First-principles data

The recoil ejection of As from the surface of clean (110) surface of GaAs (kick along the outward normal to the As atom, which has 3 As-Ga bonds to the surface and is outermost, 1.35 nm² cell at 0 K, one trajectory after a recoil of 7.916 eV) was studied in r²SCAN molecular dynamics, where its greatest force pulling the As back equals 3.70 eV/Å, its rise of the As at the greatest force equals 1.20 Å, its angle of its flight from the normal (as the As comes clear) equals 56 degrees, its kinetic energy of its lateral motion (as the As comes clear) equals 0.49 eV, its kinetic energy of the slab (as the As comes clear) equals 0.57 eV and its largest displacement in the slab (as the As comes clear) equals 0.92 Å.